Calculated properties

Compound; Space group; Case; Method; Result
BaAu2Sn2; I4/mmm; -; r²SCAN; DOS within ~0.2 eV of EF 0.431 states/eV per atom
Au3Ni; P4/mmm; (001) biaxial strain, ε = -1.5%; HSE06; "DOS within ~0.2 eV of EF 0.331 states/eV per atom; ⟨vF⟩ 7.760 10⁵ m/s; ΔE vs. the undeformed cell 1.658 meV per atom; half-trace of the in-plane stress tensor (compression negative) -0.746 GPa"